Compound & Space group & Theory & Remark & Result \\
\hline
tetragonal LiBSiSe$_{4}$ & I$\bar{4}$, tetragonal & DFT-PBEsol & - & volume 21.4 Å³ per atom \\
tetragonal Pb$_{2}$In & I4/mmm, tetragonal & DFT-PBEsol & - & calculated electronic band gap 0.00 eV \\
monoclinic FePb$_{2}$TaO$_{6}$ & C2/m, monoclinic & DFT-r2SCAN & doubtful & electron band mass 1.00 m₀ \\
PdNiGeSi & Pm & r²SCAN+rVV10 & doubtful: it includes the strain energy of another functional's geometry & enthalpy of formation -0.37 eV atom⁻¹ \\